the gas-phase reaction Ti(C5Me5)(NEtMe)3 → Ti(C5Me5)(NEtMe)2 + NEtMe by a collision-limit estimate on ωB97M-V//PBE0-D3(BJ) (remark: not checked against measurements) -> log10 of the upper limit to the high-pressure-limit rate constant (s⁻¹) at 200 °C -5.7, log10 of the upper limit to the high-pressure-limit rate constant (s⁻¹) at 300 °C -0.9, log10 of the upper limit to the high-pressure-limit rate constant (s⁻¹) at 400 °C 2.3
gas-phase reaction SeH(NMe2) → SeH + NMe2 by a collision-limit estimate on ωB97M(2)//PBE0-D3(BJ) (remark: not checked against measurements) -> log10 of the upper limit to the high-pressure-limit rate constant (s⁻¹) at 200 °C -4.9, log10 of the upper limit to the high-pressure-limit rate constant (s⁻¹) at 300 °C -0.9, log10 of the upper limit to the high-pressure-limit rate constant (s⁻¹) at 400 °C 1.9
the gas-phase reaction Si(NMe2)3(hmds) → Si(NMe2)3 + hmds, hmds: bis(trimethylsilyl)amido by a collision-limit estimate on ωB97M-V//PBE0-D3(BJ) (remark: not checked against measurements) -> log10 of the upper limit to the high-pressure-limit rate constant (s⁻¹) at 200 °C -30.6, log10 of the upper limit to the high-pressure-limit rate constant (s⁻¹) at 300 °C -21.3, log10 of the upper limit to the high-pressure-limit rate constant (s⁻¹) at 400 °C -14.7
gas-phase reaction SiH3(NSi2H6) → SiH2(NSi2H6) + H, NSi2H6: disilylamido by a collision-limit estimate on ωB97M-V//PBE0-D3(BJ) (remark: not checked against measurements) -> log10 of the upper limit to the high-pressure-limit rate constant (s⁻¹) at 200 °C -24.9, log10 of the upper limit to the high-pressure-limit rate constant (s⁻¹) at 300 °C -17.5, log10 of the upper limit to the high-pressure-limit rate constant (s⁻¹) at 400 °C -12.3
gas-phase reaction BH2(tBu) → BH2 + tBu by a collision-limit estimate on ωB97M(2)//PBE0-D3(BJ) (remark: not checked against measurements) -> log10 of the upper limit to the high-pressure-limit rate constant (s⁻¹) at 200 °C -25.8, log10 of the upper limit to the high-pressure-limit rate constant (s⁻¹) at 300 °C -18.0, log10 of the upper limit to the high-pressure-limit rate constant (s⁻¹) at 400 °C -12.6
gas-phase reaction ZnClBr → ZnCl + Br by a collision-limit estimate on PBE0-D3(BJ) (remark: not checked against measurements) -> log10 of the upper limit to the high-pressure-limit rate constant (s⁻¹) at 200 °C -24.3, log10 of the upper limit to the high-pressure-limit rate constant (s⁻¹) at 300 °C -17.1, log10 of the upper limit to the high-pressure-limit rate constant (s⁻¹) at 400 °C -12.1
gas-phase reaction SnMe3I → SnMe3 + I by a collision-limit estimate on PBE0-D3(BJ) (remark: not checked against measurements) -> log10 of the upper limit to the high-pressure-limit rate constant (s⁻¹) at 200 °C -16.0, log10 of the upper limit to the high-pressure-limit rate constant (s⁻¹) at 300 °C -10.3, log10 of the upper limit to the high-pressure-limit rate constant (s⁻¹) at 400 °C -6.3
gas-phase reaction Ge(NMe2)3(OiPr) → Ge(NMe2)3 + OiPr by a collision-limit estimate on ωB97M-V//PBE0-D3(BJ) (remark: not checked against measurements) -> log10 of the upper limit to the high-pressure-limit rate constant (s⁻¹) at 200 °C -22.2, log10 of the upper limit to the high-pressure-limit rate constant (s⁻¹) at 300 °C -14.8, log10 of the upper limit to the high-pressure-limit rate constant (s⁻¹) at 400 °C -9.6
gas-phase reaction GeMe2(OH)2 → GeMe(OH)2 + Me by a collision-limit estimate on ωB97M-V//PBE0-D3(BJ) (remark: not checked against measurements) -> log10 of the upper limit to the high-pressure-limit rate constant (s⁻¹) at 200 °C -18.1, log10 of the upper limit to the high-pressure-limit rate constant (s⁻¹) at 300 °C -11.7, log10 of the upper limit to the high-pressure-limit rate constant (s⁻¹) at 400 °C -7.2
the gas-phase reaction Nb(NtBu)(OH)3 → Nb(NtBu)(OH)2 + OH by a collision-limit estimate on ωB97M(2)//PBE0-D3(BJ) (remark: not checked against measurements) -> log10 of the upper limit to the high-pressure-limit rate constant (s⁻¹) at 200 °C -35.0, log10 of the upper limit to the high-pressure-limit rate constant (s⁻¹) at 300 °C -25.6, log10 of the upper limit to the high-pressure-limit rate constant (s⁻¹) at 400 °C -19.0
gas-phase reaction [Zr(OiPr)4]2 → 2 Zr(OiPr)4 by a collision-limit estimate on ωB97M(2)//PBE0-D3(BJ) (remark: not checked against measurements) -> log10 of the upper limit to the high-pressure-limit rate constant (s⁻¹) at 200 °C 6.8, log10 of the upper limit to the high-pressure-limit rate constant (s⁻¹) at 300 °C 9.8, log10 of the upper limit to the high-pressure-limit rate constant (s⁻¹) at 400 °C 11.8
gas-phase reaction TaH → Ta + H by a collision-limit estimate on r2SCAN-D4//PBE0-D3(BJ) (remark: not checked against measurements; spin-orbit coupling is treated only roughly; a ground state's spin is unsure) -> log10 of the upper limit to the high-pressure-limit rate constant (s⁻¹) at 200 °C -12.5, log10 of the upper limit to the high-pressure-limit rate constant (s⁻¹) at 300 °C -7.7, log10 of the upper limit to the high-pressure-limit rate constant (s⁻¹) at 400 °C -4.3
gas-phase reaction InBr3(OH2) → InBr3 + H2O by a collision-limit estimate on ωB97M(2)//PBE0-D3(BJ) (remark: not checked against measurements) -> log10 of the upper limit to the high-pressure-limit rate constant (s⁻¹) at 200 °C 8.4, log10 of the upper limit to the high-pressure-limit rate constant (s⁻¹) at 300 °C 9.8, log10 of the upper limit to the high-pressure-limit rate constant (s⁻¹) at 400 °C 10.8
gas-phase reaction Ta(NEt)(NH2)3 → Ta(NEt)(NH2)2 + NH2 by a collision-limit estimate on ωB97M-V//PBE0-D3(BJ) (remark: not checked against measurements) -> log10 of the upper limit to the high-pressure-limit rate constant (s⁻¹) at 200 °C -28.8, log10 of the upper limit to the high-pressure-limit rate constant (s⁻¹) at 300 °C -20.7, log10 of the upper limit to the high-pressure-limit rate constant (s⁻¹) at 400 °C -15.0
the gas-phase reaction ZnCl(OH) → ZnCl + OH by a collision-limit estimate on PBE0-D3(BJ) (remark: not checked against measurements) -> log10 of the upper limit to the high-pressure-limit rate constant (s⁻¹) at 200 °C -25.6, log10 of the upper limit to the high-pressure-limit rate constant (s⁻¹) at 300 °C -18.1, log10 of the upper limit to the high-pressure-limit rate constant (s⁻¹) at 400 °C -12.9
gas-phase reaction MoO2Cl2(OMe2) → MoO2Cl2 + Me2O by a collision-limit estimate on r2SCAN-D4//PBE0-D3(BJ) (remark: not checked against measurements; at the collision or kT/h limit) -> log10 of the upper limit to the high-pressure-limit rate constant (s⁻¹) at 200 °C 13.0
the gas-phase reaction Ti(OMe)4(py) → Ti(OMe)4 + pyridine, py: pyridine by a collision-limit estimate on ωB97M-V//PBE0-D3(BJ) (remark: not checked against measurements; at the collision or kT/h limit) -> log10 of the upper limit to the high-pressure-limit rate constant (s⁻¹) at 200 °C 13.0
gas-phase reaction AlCl(OiPr)2 → Al(OiPr)2 + Cl by a collision-limit estimate on PBE0-D3(BJ) (remark: not checked against measurements) -> log10 of the upper limit to the high-pressure-limit rate constant (s⁻¹) at 200 °C -36.2, log10 of the upper limit to the high-pressure-limit rate constant (s⁻¹) at 300 °C -26.9, log10 of the upper limit to the high-pressure-limit rate constant (s⁻¹) at 400 °C -20.3
the gas-phase reaction BCl2(O2CH) → BCl2 + O2CH by a collision-limit estimate on ωB97M-V//PBE0-D3(BJ) (remark: not checked against measurements) -> log10 of the upper limit to the high-pressure-limit rate constant (s⁻¹) at 200 °C -42.3, log10 of the upper limit to the high-pressure-limit rate constant (s⁻¹) at 300 °C -31.6, log10 of the upper limit to the high-pressure-limit rate constant (s⁻¹) at 400 °C -24.2
gas-phase reaction In(OiPr) → In + OiPr by a collision-limit estimate on r2SCAN-D4//PBE0-D3(BJ) (remark: not checked against measurements; spin-orbit coupling is treated only roughly) -> log10 of the upper limit to the high-pressure-limit rate constant (s⁻¹) at 200 °C -20.3, log10 of the upper limit to the high-pressure-limit rate constant (s⁻¹) at 300 °C -13.9, log10 of the upper limit to the high-pressure-limit rate constant (s⁻¹) at 400 °C -9.4
gas-phase reaction In(dmae)3 → In(dmae)2 + dmae, dmae: 2-dimethylaminoethoxo by a collision-limit estimate on ωB97M-V//PBE0-D3(BJ) (remark: not checked against measurements) -> log10 of the upper limit to the high-pressure-limit rate constant (s⁻¹) at 200 °C -16.9, log10 of the upper limit to the high-pressure-limit rate constant (s⁻¹) at 300 °C -10.2, log10 of the upper limit to the high-pressure-limit rate constant (s⁻¹) at 400 °C -5.4
gas-phase reaction InH(NMe2)2 → In(NMe2)2 + H by a collision-limit estimate on PBE0-D3(BJ) (remark: not checked against measurements) -> log10 of the upper limit to the high-pressure-limit rate constant (s⁻¹) at 200 °C -13.8, log10 of the upper limit to the high-pressure-limit rate constant (s⁻¹) at 300 °C -8.5, log10 of the upper limit to the high-pressure-limit rate constant (s⁻¹) at 400 °C -4.7
gas-phase reaction BiMe2(OMe) → BiMe2 + OMe by a collision-limit estimate on ωB97M(2)//PBE0-D3(BJ) (remark: not checked against measurements) -> log10 of the upper limit to the high-pressure-limit rate constant (s⁻¹) at 200 °C -9.6, log10 of the upper limit to the high-pressure-limit rate constant (s⁻¹) at 300 °C -4.7, log10 of the upper limit to the high-pressure-limit rate constant (s⁻¹) at 400 °C -1.3
gas-phase reaction LiI → Li + I by a collision-limit estimate on ωB97M-V//PBE0-D3(BJ) (remark: not checked against measurements) -> log10 of the upper limit to the high-pressure-limit rate constant (s⁻¹) at 200 °C -22.2, log10 of the upper limit to the high-pressure-limit rate constant (s⁻¹) at 300 °C -15.8, log10 of the upper limit to the high-pressure-limit rate constant (s⁻¹) at 400 °C -11.3
gas-phase reaction AlCl2(NEt2) → AlCl(NEt2) + Cl by a collision-limit estimate on ωB97M-V//PBE0-D3(BJ) (remark: not checked against measurements) -> log10 of the upper limit to the high-pressure-limit rate constant (s⁻¹) at 200 °C -38.5, log10 of the upper limit to the high-pressure-limit rate constant (s⁻¹) at 300 °C -28.7, log10 of the upper limit to the high-pressure-limit rate constant (s⁻¹) at 400 °C -21.9
gas-phase reaction ScPhCl2 → ScCl2 + Ph by a collision-limit estimate on ωB97M-V//PBE0-D3(BJ) (remark: not checked against measurements) -> log10 of the upper limit to the high-pressure-limit rate constant (s⁻¹) at 200 °C -18.1, log10 of the upper limit to the high-pressure-limit rate constant (s⁻¹) at 300 °C -11.7, log10 of the upper limit to the high-pressure-limit rate constant (s⁻¹) at 400 °C -7.3
the gas-phase reaction SiH3(iPr) → SiH3 + iPr by a collision-limit estimate on r2SCAN-D4//PBE0-D3(BJ) (remark: not checked against measurements) -> log10 of the upper limit to the high-pressure-limit rate constant (s⁻¹) at 200 °C -14.3, log10 of the upper limit to the high-pressure-limit rate constant (s⁻¹) at 300 °C -8.5, log10 of the upper limit to the high-pressure-limit rate constant (s⁻¹) at 400 °C -4.4
gas-phase reaction ZnCl(NHtBu) → ZnCl + NHtBu by a collision-limit estimate on ωB97M-V//PBE0-D3(BJ) (remark: not checked against measurements) -> log10 of the upper limit to the high-pressure-limit rate constant (s⁻¹) at 200 °C -16.6, log10 of the upper limit to the high-pressure-limit rate constant (s⁻¹) at 300 °C -10.4, log10 of the upper limit to the high-pressure-limit rate constant (s⁻¹) at 400 °C -6.1
gas-phase reaction PMe2(OMe) → PMe2 + OMe by a collision-limit estimate on r2SCAN-D4//PBE0-D3(BJ) (remark: not checked against measurements) -> log10 of the upper limit to the high-pressure-limit rate constant (s⁻¹) at 200 °C -16.7, log10 of the upper limit to the high-pressure-limit rate constant (s⁻¹) at 300 °C -10.6, log10 of the upper limit to the high-pressure-limit rate constant (s⁻¹) at 400 °C -6.2
gas-phase reaction Sn(Me-amd)2 → Sn(Me-amd) + Me-amd, Me-amd: N,N'-dimethylacetamidinato by a collision-limit estimate on r2SCAN-D4//PBE0-D3(BJ) (remark: not checked against measurements) -> log10 of the upper limit to the high-pressure-limit rate constant (s⁻¹) at 200 °C -11.2, log10 of the upper limit to the high-pressure-limit rate constant (s⁻¹) at 300 °C -5.8, log10 of the upper limit to the high-pressure-limit rate constant (s⁻¹) at 400 °C -1.9
gas-phase reaction Se(SiMe3)Cl → SeCl + SiMe3 by a collision-limit estimate on PBE0-D3(BJ) (remark: not checked against measurements) -> log10 of the upper limit to the high-pressure-limit rate constant (s⁻¹) at 200 °C -17.2, log10 of the upper limit to the high-pressure-limit rate constant (s⁻¹) at 300 °C -11.0, log10 of the upper limit to the high-pressure-limit rate constant (s⁻¹) at 400 °C -6.7
gas-phase reaction FeCpEt(CO)2 → FeEt(CO)2 + Cp by a collision-limit estimate on CCSD(T)//PBE0-D3(BJ) (remark: not checked against measurements; a large T1 diagnostic) -> log10 of the upper limit to the high-pressure-limit rate constant (s⁻¹) at 200 °C -20.0, log10 of the upper limit to the high-pressure-limit rate constant (s⁻¹) at 300 °C -12.9, log10 of the upper limit to the high-pressure-limit rate constant (s⁻¹) at 400 °C -7.9